{"formula": "GeSb4S7", "sg": "P-3m1, trigonal", "xc": "LDA", "calculated max. energy gap near EF [eV]": 0.264, "calculated E_gap (HOMO-LUMO) [eV]": 0.264}